First-principles data

chalcopyrite ZnSnAs2 [I-42d], temperature: 300, bands: hse06, carriers: electrons, doping: 19 by r²SCAN's bands fitted to HSE06's (with spin-orbit coupling) => electronic band gap used (HSE06 hybrid functional, spin-orbit effects included) 0.64 eV
ZnSb2O6 [P42/mnm] by r²SCAN's bands fitted to HSE06's (with spin-orbit coupling) => electronic band gap used (HSE06 hybrid functional, spin-orbit effects included) 2.86 eV
Ruddlesden–Popper Sn2Sr3O7 [Cmc21] by r²SCAN's bands fitted to HSE06's (with spin-orbit coupling) => electronic band gap used (HSE06 hybrid functional, spin-orbit effects included) 4.11 eV
InZnAsSe [Pmn21], temperature: 900, bands: hse06, carriers: electrons, doping: 19 by r²SCAN's bands fitted to HSE06's (with spin-orbit coupling) => electronic band gap used (HSE06 hybrid functional, spin-orbit effects included) 1.02 eV
scandium tungsten oxide (Sc2WO6) [P42/mnm] by r²SCAN's bands fitted to HSE06's (with spin-orbit coupling) => electronic band gap used (HSE06 hybrid functional, spin-orbit effects included) 3.91 eV
Bi2CdO2Se2 [P-4m2], temperature: 900, bands: hse06, carriers: electrons, doping: 19 by r²SCAN's bands fitted to HSE06's (with spin-orbit coupling) => electronic band gap used (HSE06 hybrid functional, spin-orbit effects included) 1.41 eV
cadmium beryllium sulfide (Cd3BeS4) [Pmn21], temperature: 900, bands: hse06, carriers: holes, doping: 19 by r²SCAN's bands fitted to HSE06's (with spin-orbit coupling) => electronic band gap used (HSE06 hybrid functional, spin-orbit effects included) 2.78 eV
wurtz-stannite MgCu2SiSe4 by r²SCAN's bands fitted to HSE06's (with spin-orbit coupling) => electronic band gap used (HSE06 hybrid functional, spin-orbit effects included) 2.11 eV